Computed values

We ran r2SCAN on TlCrGeS₄ (P2/m) and found that its hole effective mass in the heaviest direction is 2.12 m₀, its separation ΔE between the top valence band and the next lower band at the hole band edge is 0.18 eV, its closest approach in energy of the next band to the lowest conduction band in the vicinity of the CBM is 0.85 eV and its minimum splitting between the top two valence bands near the VBM is 0.08 eV. We ran r2SCAN, from the optical spectrum on ZnC₂ (P-6m2) (wavelength: 633, thickness: 10) and found that its free-carrier plasma energy is 5.06 eV. We ran optB86b-vdW on K2CaI2F2 (I4/mmm) and found that its formation energy per atom is -2.52 eV atom⁻¹. We ran r2SCAN+rVV10 with independent particles and HSE06's gap, at long wavelengths on LiInP₂Se₆ (P-31c) and found that its static birefringence Δn (IPA) is 0.341 and its n(0) (IPA) is 2.70. When K₃Au₄Zn₅ (R3m) is calculated with r2SCAN+rVV10, from the Fermi surface, the average plasma frequency is 3.99 eV. We ran vdW-DF3-opt2 on IrSiP (Pmn2₁) and found that its magnetic moment is 0.00 μ_B/atom. When t-ZrO₂ is calculated with r2SCAN, the ρ is 6.04 g/cc, the decomposition energy (negative if stable) is 27 meV per atom and the E_coh is 7.51 eV atom⁻¹. In the lab, ZrO2 (P42/nmc) shows a density of 6.1 g/cm³ (tetragonal, theoretical density). In the lab, ZrO2 (P21/c) shows a cohesive energy of 7.59 eV per atom (atomization enthalpy at 298 K, from measured heats, thermochemical cycle). We ran r2SCAN+rVV10 on AcBr2F (P63/mmc) and found that its formation energy per atom is -3.13 eV atom⁻¹.